Formula  Case  Functional  Shortest bond from adsorbate H to surface Ni [Å]
atomic hydrogen on the Ni-terminated (100) surface of δ-Ni2Si (lattice axes b < a < c), precovered with 6.7 I atoms per nm²  slab cell with a surface area of 1.05 nm²  rev-vdW-DF2  1.58